| Formula | Space group | Functional | Result |
|---|---|---|---|
| La₂TaVN₅ | P2₁ | DFT-r2SCAN | mean Bader basin volume (La) 18.1 Å³; mean Bader basin volume (Ta) 10.8 Å³; mean Bader basin volume (V) 8.0 Å³; mean Bader basin volume (N) 13.9 Å³ |
| Ba₂Sr₃Si₄ | P2₁/c | DFT-r2SCAN | mean Bader basin volume (Ba) 31.7 Å³; mean Bader basin volume (Sr) 22.1 Å³; mean Bader basin volume (Si) 40.9 Å³ |
| Ba₃GeCl₂ | Immm | r2SCAN+rVV10 | mean Bader basin volume (Ba) 30.9 Å³; mean Bader basin volume (Ge) 51.3 Å³; mean Bader basin volume (Cl) 34.5 Å³ |
| CuPd₂F₁₁ | Ibam | r2SCAN+rVV10 | mean Bader basin volume (Cu) 12.3 Å³; mean Bader basin volume (Pd) 10.3 Å³; mean Bader basin volume (F) 14.8 Å³ |
| ReGaGe | I4mm | DFT-r2SCAN | mean Bader basin volume (Re) 17.6 Å³; mean Bader basin volume (Ga) 11.8 Å³; mean Bader basin volume (Ge) 13.8 Å³ |
| Ca2Co2Sn2C | C2/m | DFT-r2SCAN | mean Bader basin volume (Ca) 14.1 Å³; mean Bader basin volume (Co) 16.7 Å³; mean Bader basin volume (Sn) 29.7 Å³; mean Bader basin volume (C) 15.1 Å³ |
| SrNiSb | P6₃/mmc | r2SCAN+rVV10 | mean Bader basin volume (Sr) 19.7 Å³; mean Bader basin volume (Ni) 20.6 Å³; mean Bader basin volume (Sb) 34.6 Å³ |
| La2Ag3Al4Sn | P-4m2 | DFT-r2SCAN | mean Bader basin volume (La) 23.8 Å³; mean Bader basin volume (Ag) 28.5 Å³; mean Bader basin volume (Al) 13.7 Å³; mean Bader basin volume (Sn) 30.5 Å³ |
| La₂MgCu₄Zn₃ | P-4m2 | DFT-r2SCAN | mean Bader basin volume (La) 23.1 Å³; mean Bader basin volume (Mg) 7.5 Å³; mean Bader basin volume (Cu) 20.0 Å³; mean Bader basin volume (Zn) 18.3 Å³ |
| gittinsite (CaZrSi₂O₇) | - | DFT-r2SCAN | mean Bader basin volume (Ca) 12.1 Å³; mean Bader basin volume (Zr) 10.3 Å³; mean Bader basin volume (Si) 2.8 Å³; mean Bader basin volume (O) 15.5 Å³ |
| C₅H₃ClCuN₂O₂ | Pc | r2SCAN+rVV10 | mean Bader basin volume (Cu) 11.7 Å³; mean Bader basin volume (C) 8.4 Å³; mean Bader basin volume (O) 15.9 Å³; mean Bader basin volume (N) 13.0 Å³; mean Bader basin volume (H) 5.3 Å³; mean Bader basin volume (Cl) 33.5 Å³ |
| Zr₃SnO₈ | P-43m | DFT-r2SCAN | mean Bader basin volume (Zr) 9.9 Å³; mean Bader basin volume (Sn) 10.1 Å³; mean Bader basin volume (O) 11.9 Å³ |
| La3CBr5 | P-1 | r2SCAN+rVV10 | mean Bader basin volume (La) 23.0 Å³; mean Bader basin volume (C) 15.7 Å³; mean Bader basin volume (Br) 39.5 Å³ |
| Mg₃Ni₂Sn | Fd-3m | DFT-r2SCAN | mean Bader basin volume (Mg) 7.7 Å³; mean Bader basin volume (Ni) 27.7 Å³; mean Bader basin volume (Sn) 23.1 Å³ |
| GeF₂ | Pnma | r2SCAN+rVV10 | mean Bader basin volume (Ge) 17.4 Å³; mean Bader basin volume (F) 14.4 Å³ |
| Li₃AtCl₂ | Imm2 | DFT-r2SCAN | mean Bader basin volume (Li) 4.0 Å³; mean Bader basin volume (At) 59.4 Å³; mean Bader basin volume (Cl) 39.1 Å³ |
| Sc₃IrGe₃ | Cmcm | DFT-r2SCAN | mean Bader basin volume (Sc) 11.7 Å³; mean Bader basin volume (Ir) 25.4 Å³; mean Bader basin volume (Ge) 21.9 Å³ |
| BaLa₂O₄ | C2/c | DFT-r2SCAN | mean Bader basin volume (Ba) 27.5 Å³; mean Bader basin volume (La) 19.7 Å³; mean Bader basin volume (O) 18.1 Å³ |
| VCr₂Ru | F-43m | DFT-r2SCAN | mean Bader basin volume (V) 10.2 Å³; mean Bader basin volume (Cr) 11.8 Å³; mean Bader basin volume (Ru) 19.3 Å³ |
| LiTl₂EuCl₆ | P2₁/c | r2SCAN+rVV10 | mean Bader basin volume (Li) 3.7 Å³; mean Bader basin volume (Tl) 30.7 Å³; mean Bader basin volume (Eu) 16.7 Å³; mean Bader basin volume (Cl) 30.7 Å³ |
| IrAsSe | Pca21 | DFT-r2SCAN | mean Bader basin volume (Ir) 18.1 Å³; mean Bader basin volume (As) 16.3 Å³; mean Bader basin volume (Se) 19.0 Å³ |
| TiNbCr₄ | F-43m | DFT-r2SCAN | mean Bader basin volume (Ti) 10.2 Å³; mean Bader basin volume (Nb) 15.3 Å³; mean Bader basin volume (Cr) 13.9 Å³ |
| Ba₃Fe₂TcO₉ | P-3m1 | r2SCAN+U | mean Bader basin volume (Ba) 20.7 Å³; mean Bader basin volume (Fe) 7.8 Å³; mean Bader basin volume (Tc) 8.8 Å³; mean Bader basin volume (O) 12.2 Å³ |
| KErO₂ | R-3m | DFT-r2SCAN | mean Bader basin volume (K) 18.2 Å³; mean Bader basin volume (Er) 13.0 Å³; mean Bader basin volume (O) 15.5 Å³ |